Computed values

Compound	Symmetry	Theory	Largest atomic moment [μB]	Magnetisation [T]	Size of the spin polarisation at Fermi level [%]	Lead of parallel spins over the best other order [meV per magnetic atom]
tetragonal Ba$_{2}$WO$_{4}$	I4/mmm	r2SCAN	0.68	0.00	0.00	-65